Simulation summary

Calculations on Ca2Pd4GeSb (Pmn21) with DFT-PBEsol yield a theoretical density of 7.54 g/cm³ and a DOS at E_F of 0.32 per eV per atom. Calculations on NiP2 (P21/c, no. 14) with DFT-r2SCAN yield a theoretical density of 4.77 g/cm³, a signed distance to the hull of all other phases (positive above) of 118 meV per atom, a cohesive energy of 4.13 eV atom⁻¹ and a DOS at E_F of 0.08 per eV per atom. As measured, NiP2 (C2/c) has a density of 4.62 g/cm³. Calculations on Be4OF6 (C2, no. 5) with DFT-r2SCAN yield a theoretical density of 2.61 g/cm³, a signed distance to the hull of all other phases (positive above) of 32 meV per atom and a cohesive energy of 5.49 eV atom⁻¹. Calculations on ZrSnB2 (P3m1, no. 156) with DFT-r2SCAN yield a theoretical density of 6.62 g/cm³, a signed distance to the hull of all other phases (positive above) of 151 meV per atom, a cohesive energy of 5.98 eV atom⁻¹ and a DOS at E_F of 0.16 per eV per atom. With DFT-PBE, we obtain for KMnSb (P4/nmm, no. 129) a theoretical density of 4.08 g/cm³, a signed distance to the hull of all other phases (positive above) of 58 meV per atom and a cohesive energy of 2.73 eV atom⁻¹. Calculations on NaMnO2 (Pmmn, no. 59) with r²SCAN+U yield a theoretical density of 4.21 g/cm³. As measured, it has a density of 4.2 g/cm³ (β). With r²SCAN+rVV10, we obtain for Cs2TlBiBr6 (Fm-3m, no. 225) a theoretical density of 4.67 g/cm³, a signed distance to the hull of all other phases (positive above) of 41 meV per atom and a cohesive energy of 2.89 eV atom⁻¹. Calculations on YbOsIrB2 (C2/c, no. 15) with DFT-r2SCAN yield a theoretical density of 13.18 g/cm³, a cohesive energy of 6.57 eV atom⁻¹ and a DOS at E_F of 1.01 per eV per atom.